Calculated properties

| Crystal | System | Method | Remark | Upper limit of the stable charge-state range [e] |
|---|---|---|---|---|
| zinc oxide | P at an interstitial site | HSE06 hybrid DFT | a lower state may be missing; the guest may have taken a host atom's site; this method missed its lab check | 5 |